Simulation summary

The Al_Sb (q = 0) defect (site 3 of 3) in Al5InAs3Sb3 (P3m1) (36-atom supercell) was studied in r2SCAN (remark: doubtful: the moment doesn't fit the electron count, so bands are partly filled on this k-mesh), where its net spin magnetisation per cell equals 0.667 μ_B and its largest local magnetic moment (spin contribution) equals 0.057 μ_B.
Within PBEsol, NbVMo2Pt8 (Fmmm) is found to have a heat of formation of -0.53 eV/atom.
Ga3ZnCo4 (R-3m) was studied in PET-OMat-S (machine-learned potential), where its mean atomic volume equals 11.9 A^3/atom.
Within LDA, the Ca_Pd defect (site 2 of 2) in D022 InPd3 (1 of 24 replaced) is found to have a density of states within about 0.4 eV of the Fermi energy of 0.459 states/eV per atom.
Within PBEsol, NiRu (P3m1) is found to have a heat of formation of 0.12 eV/atom.
Ca substituting for Ru in RuO2 (Pa-3) (1 in 8) was studied in r2SCAN, where its length of lattice vector a equals 4.912 Å, its doped-site bond distance d_avg, averaged over the 6 nearest neighbours equals 2.250 Å and its relative change in volume per atom equals 4.549 %.
Within Hartree-Fock, the Cr_Nb defect in tetragonal perovskite potassium niobium oxide (25% Cr doping) is found to have a net spin magnetisation per cell of 1 μ_B and a largest local magnetic moment (spin contribution) of 1.784 μ_B.
The Si_Sb defect in Ag2Na4PSb (Amm2) (1 of 4 replaced) was studied in r²SCAN+D3(BJ)-ATM, where its net spin magnetisation per cell equals 1 μ_B and its largest local magnetic moment (spin contribution) equals 0.249 μ_B.